Computed values

RPBE run on indium(III) oxide (In2O3) (Ia-3, no. 206), bixbyite-type structure, in shear on (011) along [11-1], other stresses relaxed (remark: not checked against measurements; earlier instabilities weren't tested) finished: critical engineering shear strain at the stress peak = 22.8 %
RPBE run on molybdenum phosphide (MoP) (P-6m2, no. 187), WC-type structure, in shear on (0001) along [1-100], other stresses relaxed (remark: not checked against measurements) finished: critical engineering shear strain at the stress peak = 17.5 %